Q: What does DFT (PBEsol) give for half-Heusler PbNiTi (F4̄3m)?
A: The frequency of the lowest Γ-point optical mode (negative values denote imaginary frequencies) is 193.9 cm-1 and the birefringence (ne − no) is 0.000.

Q: What does PET-OMat-S (machine-learned potential) give for Al₃CuNi₄ (P4/mmm)?
A: The frequency of the lowest Γ-point optical mode (negative values denote imaginary frequencies) is 115.8 cm-1.

Q: What does PET-OMat-S (machine-learned potential) give for V₃Cd₂O₈ (C2/m)?
A: The frequency of the lowest Γ-point optical mode (negative values denote imaginary frequencies) is 106.2 cm-1.

Task: estimate the r2SCAN meta-GGA result for Ni₂Lu (Fd3̄m) (constrained to the ScNi₂ lattice).
Answer: frequency of the lowest Γ-point optical mode (negative values denote imaginary frequencies) 133.6 cm-1

Q: What does MACE-MPA-0 (machine-learned potential) give for Al₆CuAgPt₂ (P3m1)?
A: The frequency of the lowest Γ-point optical mode (negative values denote imaginary frequencies) is 58.34 cm-1.

Q: What does rVV10 give for GeMnSe₄ (C2/m)?
A: The frequency of the lowest Γ-point optical mode (negative values denote imaginary frequencies) is 76.92 cm-1.

Q: What does PET-OMat-S (machine-learned potential) give for Al₂Fe₃Mn (Cmmm)?
A: The frequency of the lowest Γ-point optical mode (negative values denote imaginary frequencies) is 113.0 cm-1.

Task: estimate the r2SCAN+D3(BJ) result for beta-indium monoselenide (P6₃/mmc) (under biaxial strain of +1% in the (0001) plane).
Answer: frequency of the lowest Γ-point optical mode (negative values denote imaginary frequencies) 17.22 cm-1

Q: What does MEAM (force field) give for AlPt₈ (I4/mmm)?
A: The frequency of the lowest Γ-point optical mode (negative values denote imaginary frequencies) is 102.1 cm-1.

Task: estimate the MEAM (force field) result for MnNi2 (Cmcm) (remark: not the ground state).
Answer: frequency of the lowest Γ-point optical mode (negative values denote imaginary frequencies) 121.6 cm-1

Q: What does DFT (PBEsol) give for ZnAg₂GeS₄ (I4̄2m)?
A: The frequency of the lowest Γ-point optical mode (negative values denote imaginary frequencies) is 41.89 cm-1.

Task: estimate the DFT-LDA result for Pb₂SrTe₃ (P3̄m1).
Answer: frequency of the lowest Γ-point optical mode (negative values denote imaginary frequencies) 50.53 cm-1